First-principles data

Compound  Symmetry  Case  Method  Remark  Result  experiment
Mg<sub>6</sub>As<sub>2</sub>BiSb  C2, monoclinic  neutral As vacancy defect (VAs) (site 1 of 2), supercell size: 30 atoms, reference: pure elements  DFT-PBE  -  defect formation energy 3.01 eV  -
Al4PAs3  Pmm2  Pb substituting for Al (next to 4 As), 1 in 16  DFT-PBEsol  doubtful: the moment doesn't fit the electron count, so bands are partly filled on this k-mesh  calculated largest eigenvalue gap in the neighborhood of the Fermi level 0.861 eV; calculated HOMO-LUMO energy gap ΔE<sub>HL</sub> 0.000 eV  -
ZnCdIn<sub>4</sub>S<sub>8</sub>  I-4m2, tetragonal  Pb incorporated on the In sublattice (PbIn), substitution level 1/8  r2SCAN+rVV10  -  calculated largest eigenvalue gap in the neighborhood of the Fermi level 0.428 eV; calculated HOMO-LUMO energy gap ΔE<sub>HL</sub> 0.000 eV  -
alpha-quartz silicon(IV) oxide  -  (0001) surface, film 9.2 angstroms in thickness  DFT-PBEsol  -  electron affinity χ 4.85 eV  SiO2 (phase not stated): electron affinity 0.9 eV
InGaSSe  P3m1, trigonal  neutral In vacancy defect (VIn) (next to 1 Ga and 3 S), 32-atom supercell  PBE0  -  calculated HOMO-LUMO energy gap ΔE<sub>HL</sub> 0.000 eV  -
MgZnO<sub>2</sub>  Cm, monoclinic  neutral O vacancy defect (VO) (site 2 of 8), 32-atom supercell  PBE0+D4  -  calculated largest eigenvalue gap in the neighborhood of the Fermi level 2.958 eV; calculated HOMO-LUMO energy gap ΔE<sub>HL</sub> 2.958 eV  Mg0.5Zn0.5O (alloy): band gap 4.5 eV (film)
IrSi2  Fm-3m  (111) surface, 16.4 Å film  DFT-PBEsol  -  work function φ 5.02 eV  -
zinc monoxide  -  -  DFT-PBEsol  -  ΔH<sub>f</sub> -1.47 eV atom⁻¹  formation enthalpy -350 kJ/mol, or -1.81 eV/atom (wurtzite, 300 K)
BeNi<sub>3</sub>Al<sub>2</sub>  -  (010) film, slab thickness ca. 12 Å, Miller indices {110} in the underlying cubic lattice, In substitution at the outermost Al positions  DFT-PBEsol  -  work function φ 4.05 eV  -
Ge4Si  R-3m  P substituting for Si, 1 in 14  DFT-PBEsol  doubtful  energy of substitution 0.39 eV  -
AlB3P4  P-43m  -  DFT (LDA)  -  atomic volume 13.4 Å³/atom  -
HfGe<sub>2</sub>Si<sub>3</sub>N<sub>8</sub>  Cm, monoclinic  -  PET-OMat-S (machine-learned potential)  -  Debye temperature derived from elastic moduli 773.5 K  -